gas-phase reaction SeClBr → SeCl + Br
functional: a collision-limit estimate on ωB97M(2)//PBE0-D3(BJ)
remark: not checked against measurements
log10 of an upper bound on the high-pressure rate constant in s⁻¹ (200 °C): -6.5
log10 of an upper bound on the high-pressure rate constant in s⁻¹ (300 °C): -2.7
log10 of an upper bound on the high-pressure rate constant in s⁻¹ (400 °C): 0.0